We ran HSE06 on r2SCAN geometries on an O atom (bonded to 1 Ga and 3 Zn; 2.98 Å from the defect) at an O vacancy (charge 0; the missing O was bonded to 1 In, 1 Ga and 1 Zn; nearest metals In at 1.5 Å, Zn at 1.7 Å, Ga at 2.7 Å, Zn at 2.9 Å and Zn at 3.5 Å) in low-density non-crystalline InGaZnO4 (mass density 4.75 g/cm³) (remark: such values missed their lab check; a learned potential made the glass; includes a lasting rearrangement of the glass) and found that its quadrupole coupling C_Q of ¹⁷O is 2.52 MHz.